Computed values

## Ga4P2AsSb (space group Cm)
PBE results
Debye temperature (elastic): 338.3 K

## 4H-Ag, initial space group P63/mmc
LDA results
Debye temperature (elastic): 245.4 K
observed: Ag (Fm-3m): Debye temperature = 225 K (bulk)

## AlGaN2 (space group P3m1)
PBE results
Debye temperature (elastic): 727.0 K

## ScGa2Al3N6 (space group P3m1)
r²SCAN results
Debye temperature (elastic): 693.1 K